Simulation summary

SiHCl2 on Si-terminated MnP-type RhSi(011) (cell axes b < a < c) pre-covered with 20.2 Rh/nm², A = 1.58 nm² / rev-vdW-DF2 / shortest Cl–Rh bond length between adsorbate and surface: 2.37 Å / shortest Si–Rh bond length between adsorbate and surface: 2.25 Å / shortest H–Rh bond length between adsorbate and surface: 1.70 Å / r_max(Cl–Si), adsorbate-internal bonds: 2.33 Å / intra-adsorbate Si–H bond length: 1.77 Å